DFT results

MnCr$_{2}$TaO$_{8}$, thin film exposing the (010) face, approximately 10 Å thick, indexed in the unit cell of the ordered structure by PBEsol (remark: not the ground state) => total magnetic moment per atom 0.65 μB per atom
Sr2CeO4 (space group Pbam) by HSE06 => calculated energy gap 4.32 eV